With r²SCAN-D4//ωB97X-D3(BJ), we obtain for the gas-phase ligand exchange Ni(tmeda)Cl2 + Si2H6 → NiH(tmeda)Cl + SiH3SiH2Cl (tmeda: tetramethylethylenediamine) (remark: not checked against measurements; a ground state's spin is unsure) a reaction enthalpy at 298 K of 81.7 kJ/mol. Calculations on the gas-phase reaction SnH3(tBu) → SnH4 + Me2C=CH2 with ωB97M-V//PBE0-D3(BJ) (remark: not checked against measurements) yield a reaction enthalpy at 298 K of 79.8 kJ/mol, a Gibbs energy of reaction at 298 K and 1 bar of 35 kJ/mol, a Gibbs energy of reaction at 500 K and 1 bar of 4 kJ/mol and a Gibbs energy of reaction at 700 K and 1 bar of -26 kJ/mol. Calculations on the gas-phase reaction Ti(CH3)2Cp2 → TiCp2 + C2H6 with CCSD(T)//PBE0-D3(BJ) (remark: not checked against measurements) yield a reaction enthalpy at 298 K of 41.6 kJ/mol. Calculations on the gas-phase abstraction AlF3 + CH3 → AlF2 + CH3F with CCSD(T)//ωB97X-D3(BJ) yield a reaction enthalpy at 298 K of 194.0 kJ/mol.